First-principles data

crystal; space group; functional; remark; result; expt.
Pd(111)/ZnAl2O4(001) (spinel type); -; r2SCAN+rVV10; this method failed a lab check: a work of adhesion's change between two substrates; "interface separation energy 1.06 J m-2; effective work of adhesion min(W_sep, 2γ_metal) 1.06 J m-2; angle of contact 116 deg"; -
CoSi2(110)/CdCN2(11-20) contact; -; r2SCAN+rVV10 with HSE06 band edges; this method failed a lab check: a barrier's change between two metals on one substrate; "n-type Schottky barrier 1.63 eV; p-type Schottky barrier 1.97 eV"; -
Y3Ge4(001) on a cubic GaN(110) substrate; -; r2SCAN+rVV10; this method failed a lab check: work of separation; work of separation per unit area 1.97 J m-2; -
RuAl(110)/NaF(001) (rock salt type); -; r2SCAN+rVV10; -; interface distance d_int 2.30 Å; -
YCoC; #131; r²SCAN; -; "energy liberated by reaction with solid Al 0.90 eV per Al atom; first-stage gravimetric Al uptake capacity 18.8 %"; -
MgIn2S4(100) on a K2HgO2(001) substrate; -; r2SCAN+rVV10; -; "work of separation per unit area 0.189 J m-2; smallest cross-interface atomic separation 3.25 Å; interface dipole Δ 1.78 eV"; -
Aea2 Si2CN4(100) on P3221 SiO2(01-11); -; r2SCAN+rVV10 with HSE06 band edges; -; "valence-band offset (Si2CN4 minus SiO2) 2.05 eV; conduction-band offset (Si2CN4 minus SiO2) -0.0420 eV"; -
Bi2MoO6(110) on a Bi2GeO5(110) substrate; -; r2SCAN+rVV10; -; "work of separation per unit area 1.48 J m-2; smallest cross-interface atomic separation 2.19 Å; interface dipole Δ 1.13 eV"; -
R-3m RbTmS2(0001) on I-42d CuAlSe2(101); -; r2SCAN+rVV10; -; "work of separation per unit area 0.266 J m-2; smallest cross-interface atomic separation 3.33 Å; interface dipole Δ -2.82 eV"; -
Si(100)/MgTi2O5(001) interface; -; r2SCAN+rVV10 with HSE06 band edges; -; "valence-band offset (Si minus MgTi2O5) 3.30 eV; conduction-band offset (Si minus MgTi2O5) -0.0352 eV"; -
Mg2Si2AsP3; #5; r²SCAN; -; magnetic moment 0.00 μ_B/atom; -
La2BiO2(101) on a TiN(100) substrate; -; r2SCAN+rVV10; -; "work of separation per unit area 0.814 J m-2; smallest cross-interface atomic separation 1.90 Å; work function of La2BiO2 minus that of TiN -0.755 eV"; -
Cu3Al(100) on a Co2AlSi2(0001) substrate; -; r2SCAN+rVV10; -; "work of separation per unit area 2.75 J m-2; smallest cross-interface atomic separation 2.20 Å; work function of Cu3Al minus that of Co2AlSi2 -0.165 eV"; -
AlAs/GaAs on AlP0.75Sb0.25(001); -; HSE06 + SOC; -; "conduction-band offset (GaAs minus AlAs) -0.0475 eV; valence-band offset (AlAs minus GaAs) -0.591 eV; calculated Eg(AlAs) 1.95 eV; calculated Eg(GaAs) 1.32 eV"; the interface of GaAs with AlAs: conduction band offset 0.29 eV (AlAs's edge is the higher, 300 K), valence band offset 0.55 eV (in size, film, (100) face, epitaxial heterostructure, from AlxGa1-xAs/GaAs studies)
Y3Zr2N4; P-3m1; r²SCAN; -; magnetic moment 0.00 μ_B/atom; -
HfSe2(0001) on a FeSi(100) substrate; -; r2SCAN+rVV10; -; "work of separation per unit area 0.916 J m-2; smallest cross-interface atomic separation 2.35 Å; interface dipole Δ 0.516 eV"; -